Computed values

Q: What does HSE06 give for PbBrI [P21/m] (+2% biaxial strain in the (100) plane, other dimensions held)?
A: The calculated band-gap energy is 3.2 eV.

Task: estimate the WC result for SrInP [P3m1].
Answer: calculated band-gap energy 0.5 eV

Q: What does HSE03 give for orthorhombic InGaMgO4 (indium gallium magnesium oxide) [No. 74]?
A: The calculated band-gap energy is 3.7 eV.

Task: estimate the GW (G₀W₀@HSE06) result for Rb2NaAsCl6 [Fm-3m].
Answer: calculated band-gap energy 5.3 eV

Task: estimate the OFR2 result for rhombohedral Ca2LaTaO6 (calcium lanthanum tantalum oxide) [No. 148].
Answer: calculated band-gap energy 3.9 eV

Task: estimate the mBEEF result for tetragonal Ti5TaAu2 intermetallic [No. 115].
Answer: calculated band-gap energy 0.0 eV

Task: estimate the r2SCAN-L result for monoclinic CoGeSi [No. 11].
Answer: calculated band-gap energy 0.0 eV

Q: What does r²SCAN give for trigonal CaMg2S3 (calcium magnesium sulfide) [No. 164]?
A: The calculated band-gap energy is 3.3 eV.

Q: What does DD-r2SCANH give for monoclinic RbPbSbBr2Cl4 [No. 5]?
A: The calculated band-gap energy is 4.9 eV.

Task: estimate the HSEsol+SOC result for SnSi5N8 [Pm].
Answer: calculated band-gap energy 4.5 eV

Task: estimate the HSEsol result for BaCa4Cd [P4/mmm] (-3% biaxial strain in the (001) plane).
Answer: calculated band-gap energy 0.0 eV

Q: What does rVV10 give for monoclinic HgSbO2F [No. 11] (same cell size and shape as CdSbO2F)?
A: The calculated band-gap energy is 1.1 eV.

Q: What does HSE06 give for Cd6S5Se [Pmm2]?
A: The calculated band-gap energy is 1.9 eV.

Q: What does vdW-DF2 give for MgCdZn2Se2S2 [C2]?
A: The calculated band-gap energy is 1.2 eV.

Q: What does AM05 give for rhombohedral cadmium sulfide [No. 160]?
A: The calculated band-gap energy is 1.2 eV.
In experiments on CdS (phase not stated), the band gap is 2.4 eV (direct, bulk).

Task: estimate the HSE06 result for orthorhombic lead(II) oxide [No. 62] (-3% (100) biaxial strain, out-of-plane dimension fixed).
Answer: calculated band-gap energy 2.4 eV
When unstrained PbO (α, P4/nmm) is measured, the band gap is 1.96 eV (direct).